In$_{3}$PAsSb (space group Cm), -3.6% (001) biaxial strain / r²SCAN / strain energy 23.01 meV per atom / ⟨σ$_{∥}$⟩ (tension positive) -3.561 GPa
VNbO$_{5}$ (space group Cm), +0.8% (001) biaxial strain / PET-OMat-S (machine-learned potential) / average volume per atom 13.9 Å^3/atom